Calculated properties

Formula & Symmetry & System & Theory & Remark & Result & measured \\
\hline
RbLiSr$_{2}$Cl$_{6}$ & P4/mmm & under an applied pressure of 3 GPa & RPBE & doubtful & directionally averaged hole effective mass (harmonic mean) 2.815 m_e & - \\
NiSi & Pmmn & +2.4% uniaxial strain along [010], other dimensions held & LDA & - & minimum optical phonon frequency ω$_{min}$ at the Γ point (imaginary modes negative) 181.2 cm-1 & - \\
ordered ZnSe$_{0.5}$Te$_{0.5}$ & P3m1 & - & SevenNet-l3i5 (machine-learned potential) & - & C$_{44}$ 17.71 GPa; ν$_{H}$ 0.323; v$_{L}$ (polycrystal) 3.815 km s⁻¹; transverse elastic wave velocity in the polycrystal 1.952 km s⁻¹; elastic Debye temperature θ$_{D}$ 217.8 K & - \\
Fe2Pb & P63/mmc & - & AM05 & - & density of states within about 0.2 eV of the Fermi energy 0.998 states/eV per atom; spin polarization around the Fermi energy -64.85 %; maximum local spin moment 2.630 μ_B & - \\
Sr$_{3}$Rh$_{2}$S$_{7}$ & I4/mmm & - & PET-OMat-S (machine-learned potential) & without LO-TO splitting & maximum zone-center phonon frequency (no LO-TO splitting) 358 cm-1 & - \\
Nb$_{3}$C$_{2}$ & P6$_{3}$/mmc & - & optB88-vdW & doubtful: it includes the strain energy of another functional's geometry & formation energy per atom -0.41 eV per atom & - \\
Sc$_{2}$GaN$_{3}$ & P-3m1 & ε$_{biax}$ = -0.75% in the (0001) plane & MACE-MPA-0 (machine-learned potential) & - & total energy per atom referenced to zero strain 1.870 meV atom⁻¹; ⟨σ$_{∥}$⟩ (tension positive) -3.730 GPa & - \\
3C-silicon carbide & - & - & r2SCAN & - & electron band mass 0.29 m_e & electron mass = 0.31 m_e (zincblende) \\
YZr$_{2}$Ni$_{3}$Al$_{3}$ & Imm2 & - & PBE & - & mass per unit volume 5.823 g/cc; average nearest-neighbor distance ⟨d$_{NN}$⟩ 2.601 Å; unit cell dimension a 7.130 Å; b 12.09 Å; c 6.992 Å & - \\
hcp Cd & P63/mmc & -3% biaxial strain in the (10-10) plane & revPBE+D3(BJ) & doubtful & ⟨v$_{F}$⟩ 12.98 10⁵ m/s & - \\
Mg$_{2}$SnSiN$_{4}$ & I-4 & - & PBE & - & volume per atom 12.5 Å³/atom & - \\
CuPt-ordered Ga$_{0.5}$Al$_{0.5}$As & - & under an applied pressure of 1.5 GPa & r2SCAN & - & volume per atom 22.4 Å³/atom & - \\
FePtNi$_{6}$ & P4/mmm & - & PET-OMat-S (machine-learned potential) & - & minimum optical phonon frequency ω$_{min}$ at the Γ point (imaginary modes negative) 116.0 cm-1 & - \\
InGaSb2 & P3m1 & -1% uniaxial strain along [11-20] & PET-OMat-S (machine-learned potential) & - & total energy per atom referenced to zero strain 0.639 meV atom⁻¹; σ (uniaxial, tension positive) -0.587 GPa & - \\
scandium aluminate & R3 & ordered R3 structure with 71% unlike-atom pairs & PBE & doubtful & electron band mass 1.67 m_e & - \\
LuF3 & P-3m1 & +4.5% shear strain between [1-100] and [11-20] & PBE0@PBE & - & calculated electronic band gap 10.70 eV & - \\